Calculated properties

Crystal & Symmetry & Case & Functional & Theoretical band gap E$_g$ [eV] \\
\hline
CuNi$_3$Al$_6$ & Amm2 & - & HISS & 0.00 \\
Ca$_2$Ti$_2$SnO$_8$ & C2/m & (110) surface, 5.3 Å film & HSE06 & 4.89 \\